Calculated properties

We ran TASK on a Si vacancy with added H near the interface of SiO2 on the polar faces of 4H-SiC (0.7 Å into the 4H-SiC from interface 1, the Si face, (0001), of 4H-SiC against SiO2) (remark: one site in one model; includes a wider rearrangement of the stack; a broken-symmetry spin state; the same calculation in HSE06 missed its lab check) and found that its thermodynamic charge-state transition energy (0/-1) measured from the valence band top of 4H-SiC is 0.75 eV.
When a near-interface V_Si at Al₂O₃/4H-SiC(0001) (0.8 Å into 4H-SiC from interface 1, the Si face (0001) against Al₂O₃, site bonded to 3 C + 1 O) is calculated with r2SCAN (remark: one site in one model; a metastable level in HSE06; the defect moves or rebonds away from this site; not converged with the cell's size; the same calculation in HSE06 missed its lab check), the thermodynamic charge-state transition energy (-3/-4) measured from the valence band top of 4H-SiC is 1.17 eV.